[hybrid DFT (HSE06)] wurtzite aluminium nitride, Mg_Al–Ca_Al pair, charge -1, spin 1/2, about Cs symmetry, nucleus: N with 4 Al at 1.86 to 1.91 Å, 2.8 Å from the atom with the most spin, mean of 2 alike: isotropic ¹⁴N hyperfine coupling a = 4.04 MHz, axial ¹⁴N hyperfine coupling b (A∥ = a + 2b) = 2.75 MHz, quadrupole coupling eQVzz/h of ¹⁴N = 0.13 MHz, field-gradient asymmetry η = 0.43, net spin on the atom (in its Voronoi cell) = 0.046 electrons, net s spin on the atom (in its PAW sphere) = 0.002 electrons